Simulation summary

otherwise clean InAs(110) surface, reaction PH2* → PH* + H* (decomposition of an adsorbed fragment; the group's H moves to a surface As atom that is three or more bonds from its site) at two bonded surface atoms (In-PH2 and As-H), 1.57 nm² surface cell
functional: HSE06-D3(BJ)//r2SCAN+rVV10
remark: r2SCAN+rVV10 missed its lab check on barriers; the surface rearranged as it relaxed
energy barrier: 1.51 eV
reverse activation barrier E$_{a}$(rev): 0.30 eV

zircon-type ZrSiO$_{4}$, $\mathrm{Li_{Zr}}$
functional: r²SCAN
no. of unpaired electrons for defect charge 0: 1
no. of unpaired electrons for defect charge -1: 0.0
no. of unpaired electrons for defect charge -2: 1
no. of unpaired electrons for defect charge -3: 0.0
Li local moment for q = 0 (PAW sphere): 0.00 μB

amorphous InGaO_x (In/Ga = 1/1), In atom (neighbours O at 2.08, 2.08, 2.13, 2.19 and 2.23 Å; nearest metal Ga at 3.00 Å; 2.73 Å from the defect) at interstitial H (charge +1; as a hydroxyl; nearest metals Ga at 2.3 Å, Ga at 2.5 Å, In at 2.7 Å, In at 2.8 Å and Ga at 3.3 Å)
functional: LAK on r2SCAN geometries
remark: such values missed their lab check, which had only other elements; a learned potential made the glass; includes a lasting rearrangement of the glass
¹¹⁵In NMR quadrupolar coupling parameter C_Q: -216 MHz
EFG asymmetry parameter η: 0.74

fragmentation of adsorbed SiH$_{3}$Cl into adsorbed SiH$_{3}$ and one chlorine adatom on the Si-terminated (112) face of tetragonal WSi$_{2}$ with silicon predeposited at an areal density of 14.5 atoms/nm², surface cell area 1.24 nm²
functional: harmonic transition-state theory on RPBE//rev-vdW-DF2
remark: the search may have missed a lower arrangement of the layer
log10 γ at 300 °C, γ = reaction probability per gas-surface collision: -8.6

amorphous multicomponent oxide with In, Ga and Zn cations in a mole ratio of 1:4:1, O atom (bonded to 1 In and 2 Ga at 1.85 to 2.13 Å), defect-free, melt-quenched sample 3
functional: r2SCAN with semicore states
remark: such values missed their lab check; a learned potential made the glass
C_Q (e²qQ/h) of ¹⁷O: 4.97 MHz

(100) facet of LiF, ligand transfer F* + Al(NMe2)3 → NMe2* + AlF(NMe2)2, which hands NMe2 to a top Li atom (originally bonded to 5 F), 1.18 nm² surface cell
functional: HSE06-D3(BJ)//r2SCAN+rVV10
remark: r2SCAN+rVV10 missed its lab check on barriers; a higher saddle may lie on the way; a lower path may exist; a surface atom is also pulled from its site; the saddle may be that of another motion
forward activation barrier starting from the adsorbed reactant: 2.49 eV
energy of the TS referenced to the separated reactants: 0.70 eV
reverse activation barrier relative to the adsorbed products: 0.49 eV

amorphous GaZnO_x (Ga/Zn = 2/1), Zn atom (neighbours O at 1.89, 1.91, 1.92 and 2.05 Å; nearest metal Ga at 2.78 Å), defect-free, melt-quenched sample 5
functional: HSE06 ΔSCF on r2SCAN geometries
remark: not checked against measurements; a learned potential made the glass
ΔBE(Zn 2p) relative to the Zn mean in the defect-free film: -0.22 eV

clean GaSb(110), reaction Sb(CH3)3(g) → Sb(CH3)2* + CH3* (dissociative adsorption; Sb(CH3)2 goes to the Sb atom and CH3 to the Ga atom) at two bonded surface atoms (bare Ga and bare Sb), 1.58 nm² cell
functional: rev-vdW-DF2//r2SCAN+rVV10
remark: r2SCAN+rVV10 missed its lab check on barriers; a higher saddle may lie on the way
surface reaction barrier from the adsorbed reactant, E$_{act}$: 1.73 eV
apparent barrier referenced to separated reactants: 0.88 eV
reverse activation barrier E$_{a}$(rev): 2.01 eV

alpha-aluminum(III) oxide (R$\bar{3}$c, No. 167), ($\mathrm{Zr_{Al}}$ + $\mathrm{Zr_{Al}}$) complex, charge +1, spin 1/2, about D3 symmetry
functional: HSE06
total aluminum spin population: 0.02 electrons
total oxygen spin population: 0.28 electrons
total zirconium spin population: 0.70 electrons

(111) facet of BaF$_{2}$, reaction BaH* + F* + SiH4(g) → BaH2* + SiH3F(g) at a top Ba atom (originally bonded to 7 F), 1.48 nm² surface cell
functional: RPBE//r2SCAN+rVV10
remark: not checked against measurements
reaction energy for uptake of the ligand: 1.35 eV

amorphous multicomponent oxide with In, Ga and Zn cations in a mole ratio of 2:3:1, O atom (neighbours In at 2.02 Å (which has 4 O), In at 2.08 Å (6 O), In at 2.18 Å (6 O)), defect-free, melt-quenched sample 4, broadened by 1 eV, energy scale aligned to the experimental peak of ZnO
functional: r2SCAN with half a core hole
remark: not checked against measurements; a learned potential made the glass
σ$_{peak}$ (O K-edge absorption, 1st of 4 peaks): 1.12 Mb
maximum cross-section σ$_{max}$ of O K-edge absorption peak 2 of 4: 0.87 Mb
O K-edge XAS peak height (absolute cross section, 3rd of 4 peaks): 0.66 Mb
σ$_{abs}$ at the 4th of 4 O K-edge maxima: 0.55 Mb

aqueous [Sc(C2O4)2(H2O)3]⁻, pentagonal bipyramidal, singlet, ligand bound by 4 carboxyl O; ligand, in any protonation state: oxalate
functional: B3LYP-D4/C-PCM with 12 explicit outer waters
mean coordination bond length ⟨Sc–O(carboxyl)⟩: 2.171 Å
mean Sc–O(aqua) distance: 2.202 Å
n$_{HB}$ donated to outer-shell waters: 6
number of hydrogen bonds accepted from outer-sphere water molecules: 8

clean (110) surface of molybdenum, band of the Al-O stretch of O bonded to Al, C and two Mo (mixed with the rock of CH3 bonded to C; skeletal bend at Mo bonded to Al, 10 Mo and O; the lower in wavenumber of 2 such; one mode per cell) at the reacting site after the step AlMe2(OiPr) → AlMe(OiPr)* + Me*, cell area 1.1 nm²
functional: GGA-PBEsol
remark: the product may have lower forms
average bond length for the stretching mode: 1.897 Å

anatase (titanium(IV) oxide), ($\mathrm{Mg_{Ti}}$ + $\mathrm{H_{i}}$) complex, charge 0, spin 1/2, about Cs symmetry, nucleus: Mg with 6 O at 2.04 to 2.18 Å, part of the defect, 2.18 Å from the atom with the most spin
functional: PBEsol on HSE06 geometries
remark: this charge is never the stable one; the isotropic part lacks core polarization
isotropic hyperfine constant a(²⁵Mg): 1.47 MHz
anisotropic ²⁵Mg hyperfine coupling constant b (A∥ = a + 2b): -0.22 MHz

[Pb(C$_{6}$H$_{4}$O$_{2}$)$_{2}$]²⁻(aq), distorted seesaw, singlet, ligand bound by 4 phenolic O; ligand, in any protonation state: catecholate
functional: ωB97M-V/SMD//B3LYP-D4 with no outer waters
orbital energy of the HOMO: -6.816 eV
lowest unoccupied molecular orbital (LUMO) energy (state may be diffuse): 1.009 eV
continuum-model energy of solvation: -740.9 kJ mol⁻¹
magnitude of the dipole moment with the center of mass as origin: 8.05 D

freestanding (110)-oriented cubic fluorite CeO$_{2}$ (Fm-3m) film 8 cation layers thick, each surface carrying 2 added NH$_{3}$ per 42 Å²
functional: r2SCAN+rVV10
remark: not checked against measurements
average bond length in cation layer 1 from the surface (averaged over both surfaces): 2.287 Å
average bond length in cation layer 2 from the surface (averaged over both surfaces): 2.353 Å
average bond length in cation layer 3 from the surface (averaged over both surfaces): 2.347 Å
average bond length in cation layer 4 from the surface (averaged over both surfaces): 2.350 Å

Si2Cl6 adsorbed on α-cristobalite SiO2(101) with 4.9 F per nm², coverage 0.61 per nm², intact
functional: RPBE-D3//r2SCAN+rVV10
remark: not checked against measurements
binding energy to the surface (negative if bound): -0.40 eV

amorphous HfO2 on amorphous InGaZn4O7, In atom (bonded to 4 O at 2.02 to 2.11 Å; 2.4 Å from the defect's centre; 3.8 Å into the amorphous InGaZn4O7 from the interface) at an O vacancy (charge +2; 5.5 Å into the amorphous InGaZn4O7 from the interface) in a stack
functional: HSE06
remark: one small model of the interface; includes a wider rearrangement of the stack
q_In (IAO, ground state): 1.06 e

monolayer MoS$_{2}$ with 2.9 H per nm² adsorbed, reaction H(g) → H(surface), 1.40 nm² surface cell
functional: rev-vdW-DF2//r2SCAN+rVV10
remark: not checked against measurements; a rebuilt layer, which a real surface needn't reach
average reaction energy from zero to this coverage: -1.35 eV

cubic diamond (carbon), $\mathrm{Cr_{C}}$, charge 0, spin 1, about Td symmetry, nucleus: C with 3 C at 1.50 to 1.51 Å and 1 Cr at 1.78 Å, 1.78 Å from the atom with the most spin, mean of 4 alike
functional: r2SCAN on HSE06 geometries
integrated spin magnetization in the atom's Voronoi volume: -0.018 electrons

rearranged form of amorphous Si3N4 with NH2 and NH, after adsorbing 1.7 HF per nm², removal of one surface atom as NH3(g), 1.16 nm² cell
functional: RPBE//r2SCAN+rVV10
remark: not checked against measurements; a rebuilt layer, which a real surface needn't reach; an upper bound; one patch of a glass that a learned potential made; the starting surface has a lower form
energy required for removal at the least strongly held site found, any ligands being taken from the surface: 1.09 eV

V at the coincidence interface of Ru(0001) with β-Si$_{3}$N$_{4}$(0001), solute coverage 1 atom per 1.58 nm², 25:3 coincidence cell, 30° rotation, Si$_{3}$N$_{4}$ strained 2.6% and 2.6%
functional: RPBE
remark: the same calculation in r2SCAN missed its lab check; an idealized interface, with no sites tried inside the Si3N4; the fracture surfaces are metastable
change in ideal work of separation per segregant atom, Rice-Wang thermodynamic model, segregant on the Ru fracture surface (negative if embrittling): 0.06 eV

reaction Si(SiH$_{3}$)$_{2}$(OH)-SiH$_{3}$ + OH⁻ (Si-Si cleavage, aqueous, Si cluster model), no added explicit waters, c(etchant) = 1 mol dm⁻³, via an associative pathway
functional: LC-ωPBE-D3(BJ)/SMD//B3LYP-D4
remark: this method missed its lab check; with so few waters the separated reactants lie too high, so the etchant seems too reactive
Gibbs free energy of the reactant complex relative to the separated reactants at 25 °C: -49.5 kJ mol⁻¹
activation free energy ΔG‡ from the isolated reactants to TS1 at 25 °C (H transfer with formation of the Si-O bond): 12.7 kJ mol⁻¹
ΔG for forming the first intermediate, an adduct, from the separate reactants at 25 °C: -30.1 kJ mol⁻¹
free energy of the second transition state (Si–Si bond breaking) with respect to the isolated reactants at 25 °C: -12.7 kJ mol⁻¹
second-intermediate free energy referenced to the free reactants (bond broken, entering group bonded to the centre, 25 °C): -31.5 kJ mol⁻¹
TS3 free energy referenced to the free reactants (H transfer, 25 °C): -27.2 kJ mol⁻¹

oxidation of the Si–H bond in the silicon cluster model Si(SiH$_{3}$)$_{3}$–H by HO$_{2}$⁻ in aqueous solution, without extra explicit H₂O, c(etchant) = 1 mol/L, stepwise oxidation route
functional: ωB97M-V/SMD//B3LYP-D4
remark: this method missed its lab check; no saddle was found, so a constrained structure stands in for it; in ωB97M-V/SMD it lies below a neighboring minimum, so is no barrier from that side; with so few waters the separated reactants lie too high, so the etchant seems too reactive
activation free energy from the separated reactants to the first transition state (Si–O bond formation) at 25 °C: 22.7 kJ mol⁻¹

amorphous InZnO_x (In/Zn = 5/1), O atom (neighbours In at 2.06 Å (which has 5 O), In at 2.10 Å (5 O), In at 2.15 Å (6 O)), defect-free, melt-quenched sample 3, broadened by 1 eV, energy scale aligned to the experimental peak of ZnO
functional: r2SCAN with half a core hole
remark: not checked against measurements; a learned potential made the glass
σ$_{peak}$ (O K-edge absorption, 1st of 3 peaks): 0.88 Mb
maximum cross-section σ$_{max}$ of O K-edge absorption peak 2 of 3: 0.83 Mb
O K-edge XAS peak height (absolute cross section, 3rd of 3 peaks): 0.88 Mb

near-interface N_O in the SiO$_{2}$/Si$_{3}$N$_{4}$ system, 5.2 Å from interface 2 in a-SiO$_{2}$, coordinated by 2 Si
functional: HISS
remark: one site in one model; not converged with the cell's size; the same calculation in HSE06 missed its lab check
defect effective U parameter centered on charge state 0: 2.53 eV

monoclinic hafnium(IV) oxide (P2$_{1}$/c, No. 14), ($\mathrm{W_{Hf}}$ + $\mathrm{H_{i}}$) complex, charge 0, spin 1/2, about C1 symmetry, nucleus: O with 1 W at 2.01 Å, 2 Hf at 2.05 to 2.14 Å and 1 H at 2.18 Å, 2.01 Å from the atom with the most spin
functional: HSE06
¹⁷O HFC principal value A$_{ii}$ (lowest in magnitude): 8.54 MHz
principal component of A(¹⁷O) with the second-largest magnitude: 11.3 MHz
¹⁷O HFC principal value A$_{ii}$ (greatest in magnitude): -12.0 MHz
core-polarization contribution to the ¹⁷O isotropic hyperfine coupling constant: 3.77 MHz

gas-phase protolysis TaH3Cp2 + CH3SH → TaH2(CH3S)Cp2 + H2
functional: PBE0-D3(BJ)//ωB97X-D3(BJ)
remark: the same calculation in ωB97M-V missed its lab check on activation energies
enthalpic barrier at 298 K from infinitely separated reactants along the singlet reaction path: 111.7 kJ mol⁻¹

(Sr, Ge) co-doped layered hexagonal AlN with 4.17% Sr and 4.17% Ge on the cation sites, layers held flat, cell and ions relaxed to zero stress, single Al$_{44}$Sr$_{2}$Ge$_{2}$N$_{48}$ SQS cell
functional: HSE06 on r2SCAN+rVV10 geometries
remark: not checked against measurements
valence band top measured from that of the wurtzite phase, using anion alignment: 0.60 eV
CBM relative to wurtzite CBM (aligned at the anions): -0.18 eV

single K atom on Se-deficient freestanding monolayer 1T-HfSe$_{2}$, one Se atom removed from the top surface, as adsorbed, incident from above
functional: r2SCAN+rVV10
shortest potassium–selenium distance: 3.83 Å

bare Ni(111), ordered monolayer of the carboxylic acid C11H5F17O2 (R-COOH → RCOO* + ½ H2, R = 1H,1H,2H,2H-perfluorodecyl), 2.4 molecules per nm², 1 per cell
functional: BEEF-vdW on rev-vdW-DF2 geometries
remark: not checked against measurements
reaction energy per molecule relative to the uncoated surface and gas-phase molecules (negative = favorable): -1.35 eV
Φ$_{bare}$: 5.28 eV

amorphous TiSi2O6, one Xe atom, at one cell's lowest site, centred 3.24 Å from the nearest atom of the undisturbed glass, closest contact Xe to O 3.39 Å
functional: r2SCAN on r2SCAN+rVV10 geometries
remark: not checked against measurements; a learned potential made the glass; bonds of the glass change
solution energy E$_{sol}$ (gas-phase reference, negative = bound): 0.06 eV